optB88-vdW//r2SCAN+rVV10 predicts that bis(ethylcyclopentadienyl)ruthenium adsorbed on a full inhibitor layer of HCOOH (bound by HCOOH + OH* → CHO2* + H2O; 1.4 per nm²), less one molecule per cell, on methylated amorphous SiO2 (a model of SiOCH), with 2.8 Si-CH3 and 1.4 OH per nm² (1.45 nm² cell) (remark: not checked against measurements; one patch of a glass that a learned potential made; the slab may have a lower form) has a molecular E_ads, negative for exothermic adsorption of -0.88 eV.